At the r2SCAN, of the electrons alone, at long wavelengths level, SrAl2O(BO3)2 [P-6] shows a birefringence magnitude of 0.064 and a refr. index of 1.538.
At the r2SCAN, of the electrons alone, at long wavelengths level, AlBO3 [P-62c] shows a birefringence magnitude of 0.066 and a refr. index of 1.708.
At the r2SCANh, of the electrons alone, at long wavelengths level, orthorhombic RbHf₆(CN₂)₂F₂₁ [Fmm2] shows a birefringence magnitude of 0.195 and a refr. index of 1.471.
At the r2SCANh, of the electrons alone, at long wavelengths level, monoclinic ScMg₃Al₅C₆ [Cm] shows a birefringence magnitude of 0.300 and a refr. index of 2.853.
According to r2SCAN, of the electrons alone, at long wavelengths, orthorhombic WTe₂O₇ [Pmn2₁] has a birefringence magnitude of 0.093 and a refr. index of 2.058.
Measurements on HBO2 (phase not stated) find a refractive index of 1.619 (at 589 nm). At the r2SCAN, of the electrons alone, at long wavelengths level, monoclinic metaboric acid [P2₁] shows a birefringence magnitude of 0.066 and a refr. index of 1.646.
According to r2SCANh, of the electrons alone, at long wavelengths, tetragonal ZnBe₂N₂ [I4/mmm] has a birefringence magnitude of 0.244 and a refr. index of 2.181.
When ZnSiO3 (amorphous) is measured, the refractive index is 1.65 (at 589 nm). At the r2SCAN, of the electrons alone, at long wavelengths level, ilmenite-type ZnSiO3 [R-3] shows a birefringence magnitude of 0.025 and a refr. index of 1.881.